We ran DFT-r2SCAN on tetragonal AgIn3Sb2Te2 (P-4m2, tetragonal) (+3% biaxial strain in the (001) plane) and found that its lowest optical phonon at the zone centre (negative if imaginary) is 29.98 cm⁻¹.

We ran OFR2 on HfPd4Au (F-43m) and found that its formation energy is -0.43 eV/atom.

We ran DFT-r2SCAN on hexagonal Mn2Ge (P6_3/mmc, hexagonal) (+3% shear strain between [0001] and [11-20]) and found that its lowest optical phonon at the zone centre (negative if imaginary) is 120.4 cm⁻¹.

When tetragonal Ba2Sc2P2O (I4/mmm, tetragonal) is calculated with DFT-PBEsol, the bulk modulus is 31 GPa.

When orthorhombic B5N2As3 (Imm2, orthorhombic) is calculated with rev-vdW-DF2 (remark: doubtful: it includes the strain energy of another functional's geometry), the formation energy is -0.05 eV/atom.

When triclinic Na2BeGeSe3S (P1, triclinic) (+1.5% biaxial strain in the (001) plane) is calculated with DFT-HSE06, the theoretical smallest direct gap is 3.184 eV.

We ran rev-vdW-DF2 on triclinic As4S7 (P-1, triclinic) and found that its theoretical band gap is 0.36 eV.

We ran PET-MAD-S 1.6 (machine-learned potential) on trigonal Cd2ZnSe2Te (P3m1, trigonal) and found that its bulk modulus is 47 GPa.